Compound  Symmetry  Case  Method  Remark  Result
Hf<sub>2</sub>Zr<sub>2</sub>Al<sub>3</sub>  Cmmm  neutral aluminum vacancy (V<sub>Al</sub>), 28-site supercell  N12  -  density of states within about 0.4 eV of the Fermi level 0.676 states/eV per atom
TiNbRu<sub>2</sub>  P4/mmm  -  GGA-PBEsol  -  density of states within about 0.4 eV of the Fermi level 0.780 states/eV per atom
ordered NbWS<sub>0.5</sub>Te<sub>3.5</sub>  P3m1  chlorine replacing sulfur (Cl<sub>S</sub>), 1 out of 4  HISS  -  density of states within about 0.4 eV of the Fermi level 0.358 states/eV per atom
NbNi2  Fd-3m  Hf substituting for Nb, 1 in 8  GGA-PBEsol  -  density of states within about 0.4 eV of the Fermi level 1.341 states/eV per atom; spin polarisation near the Fermi level 0.94 %; largest spin moment on one atom 0.205 μB
EuSeO<sub>3</sub>Cl  Pnma  neutral oxygen vacancy (V<sub>O</sub>) (2-fold site), 24-site supercell  HSE  -  density of states within about 0.4 eV of the Fermi level 0.233 states/eV per atom; spin polarisation near the Fermi level 99.22 %; net spin moment of the cell 26 μB; largest spin moment on one atom 6.369 μB
Sc<sub>2</sub>RuPd  P4/mmm  -  HSE  -  density of states within about 0.4 eV of the Fermi level 0.258 states/eV per atom
Ca<sub>2</sub>PtGe<sub>2</sub>  C2/m  neutral calcium vacancy (V<sub>Ca</sub>) (11-fold site), 30-site supercell  GGA-PBEsol  -  density of states within about 0.4 eV of the Fermi level 0.475 states/eV per atom
Ta3Mo3C4  P4mm  -  optPBE-vdW  -  density of states within about 0.4 eV of the Fermi level 0.527 states/eV per atom
Sr<sub>2</sub>Pt<sub>3</sub>PdAl<sub>4</sub>  P-4m2  -  HSEsol  -  density of states within about 0.4 eV of the Fermi level 0.395 states/eV per atom
Sc<sub>8</sub>As<sub>3</sub>Se<sub>4</sub>  C2/m  sulfur replacing selenium (S<sub>Se</sub>) (site 1 of 3), 12.5% S doping  GGA-PBEsol  -  density of states within about 0.4 eV of the Fermi level 0.455 states/eV per atom
ordered ScTi<sub>3</sub>As<sub>0.5</sub>P<sub>1.5</sub>  Amm2  -  r²SCAN  -  density of states within about 0.4 eV of the Fermi level 0.747 states/eV per atom; energy of mixing from ScTi3As2 and ScTi3P2 in the I4mm structure 2.105 meV/atom
Ge5Si2C  Cmm2  As substituting for C, 1 in 4  DFT-LDA  -  density of states within about 0.4 eV of the Fermi level 0.163 states/eV per atom
Ba<sub>4</sub>AuGa  P4/mmm  yttrium replacing barium (Y<sub>Ba</sub>) (next to 5 Ba and 4 Ga), 1 out of 16  SOGGA11  -  density of states within about 0.4 eV of the Fermi level 0.932 states/eV per atom
CaMg<sub>2</sub>Zn<sub>9</sub>  C2/m  neutral calcium on the magnesium site (Ca<sub>Mg</sub>), 36-site supercell  HSE  -  density of states within about 0.4 eV of the Fermi level 0.253 states/eV per atom
Ba<sub>2</sub>Mg<sub>3</sub>Al  R-3m  tin replacing aluminum (Sn<sub>Al</sub>), 1 out of 4  HSE  -  density of states within about 0.4 eV of the Fermi level 0.635 states/eV per atom
UAu2Sn  R-3m  Ga substituting for Sn, 1 in 8  GGA-PBEsol  -  density of states within about 0.4 eV of the Fermi level 1.723 states/eV per atom; net spin moment of the cell 0.000 μB; largest spin moment on one atom 2.066 μB
delta-tungsten mononitride  P-6m2  lanthanum replacing tungsten (La<sub>W</sub>), 1 out of 18  HISS  doubtful: the cell isn't fully relaxed  density of states within about 0.4 eV of the Fermi level 0.121 states/eV per atom
Sr<sub>4</sub>PtPd<sub>5</sub>P<sub>6</sub>  Immm  neutral palladium vacancy (V<sub>Pd</sub>) (site 3 of 3), 32-site supercell  HISS  -  density of states within about 0.4 eV of the Fermi level 0.216 states/eV per atom
Mg<sub>2</sub>Ag<sub>2</sub>In  P4/mbm  gallium replacing indium (Ga<sub>In</sub>), 1 out of 6  DFT-LDA  doubtful  density of states within about 0.4 eV of the Fermi level 0.269 states/eV per atom
La<sub>3</sub>PdGe<sub>3</sub>  Imm2  neutral palladium vacancy (V<sub>Pd</sub>), 35-site supercell  HSE  -  density of states within about 0.4 eV of the Fermi level 0.574 states/eV per atom
MoNi<sub>5</sub>  F-43m  -  WC  -  density of states within about 0.4 eV of the Fermi level 1.007 states/eV per atom
NbMnPt<sub>14</sub>  P4/mmm  palladium replacing platinum (Pd<sub>Pt</sub>) (site 1 of 5), 1 out of 28  optPBE-vdW  -  density of states within about 0.4 eV of the Fermi level 1.020 states/eV per atom; spin polarisation near the Fermi level 8.80 %; net spin moment of the cell 8.373 μB; largest spin moment on one atom 3.639 μB
YScAsSe  R3m  neutral scandium vacancy (V<sub>Sc</sub>), 28-site supercell  r²SCAN  -  density of states within about 0.4 eV of the Fermi level 0.425 states/eV per atom
Mg2Hf2Pt3  R3m  Pb substituting for Mg (13-fold site), 1 in 8  GGA-PBEsol  -  density of states within about 0.4 eV of the Fermi level 0.426 states/eV per atom
WIrCo2  Ama2  Ru substituting for Co (next to 6 Co, 2 Ir and 4 W), 1 in 16  r²SCAN  -  density of states within about 0.4 eV of the Fermi level 0.555 states/eV per atom; spin polarisation near the Fermi level -0.61 %; net spin moment of the cell 13.05 μB; largest spin moment on one atom 1.265 μB
TiMoSiC3  P3m1  neutral C vacancy (site 2 of 6), 48-atom cell  HSE  -  density of states within about 0.4 eV of the Fermi level 0.126 states/eV per atom
infinite-layer LaNiO<sub>2</sub>  -  scandium replacing nickel (Sc<sub>Ni</sub>), 1 out of 8  r²SCAN  -  density of states within about 0.4 eV of the Fermi level 0.139 states/eV per atom; spin polarisation near the Fermi level 13.25 %; net spin moment of the cell 7.519 μB; largest spin moment on one atom 1.113 μB
AgCu<sub>2</sub>GaTe<sub>4</sub>  Amm2  -  HSE  -  density of states within about 0.4 eV of the Fermi level 0.397 states/eV per atom
W<sub>2</sub>Mo<sub>4</sub>C<sub>5</sub>Si  P3m1  tin replacing silicon (Sn<sub>Si</sub>), 1 out of 4  r2SCAN+SOC  -  density of states within about 0.4 eV of the Fermi level 0.377 states/eV per atom
TiWNi<sub>2</sub>Si<sub>2</sub>  P2<sub>1</sub>/m  -  HSE  -  density of states within about 0.4 eV of the Fermi level 0.406 states/eV per atom
Zr3NbSi4C8  Pm  P substituting for C (site 1 of 8), 1 in 16  HISS  -  density of states within about 0.4 eV of the Fermi level 0.202 states/eV per atom
TaWS<sub>3</sub>Se  P1  chlorine replacing selenium (Cl<sub>Se</sub>) (next to 2 Ta and 1 W), 1 out of 4  r²SCAN  -  density of states within about 0.4 eV of the Fermi level 0.339 states/eV per atom